First-principles data

[hybrid DFT (HSE06)] 4H-SiC in P63mc, hexagonal, P_Si–Mg_Si center, 4H polytype, charge +1, spin 1, on the quasi-cubic site of Si and the quasi-cubic site of Si, about C1 symmetry, nucleus: C with 3 Si at 1.85 to 1.87 Å and 1 Mg at 2.14 Å, 3.5 Å from the atom with the most spin: isotropic ¹³C hyperfine coupling a = 19.6 MHz, axial ¹³C hyperfine coupling b (A∥ = a + 2b) = 23.2 MHz, net spin on the atom (in its Voronoi cell) = 0.492 electrons, net s spin on the atom (in its PAW sphere) = 0.014 electrons, net p spin on the atom (in its PAW sphere) = 0.264 electrons
[DD-PBE0 on HSE06 geometries] diamond (C), Ge_C–Be_C center, charge -1, spin 1/2, about C3v symmetry, nucleus: C with 3 C at 1.51 to 1.53 Å and 1 Be at 1.61 Å, 2.52 Å from the atom with the most spin, mean of 3 alike: isotropic ¹³C hyperfine coupling a = 19.4 MHz, axial ¹³C hyperfine coupling b (A∥ = a + 2b) = 8.11 MHz, net spin on the atom (in its Voronoi cell) = 0.065 electrons